MACE-MPA-0 (machine-learned potential) predicts that Cu₃AsS₄ in #215 has a formation energy per atom of -0.20 eV atom⁻¹. Measurements on Cu3AsS4 (phase not stated) find a formation enthalpy of -172.2 kJ/mol (298 K, EMF).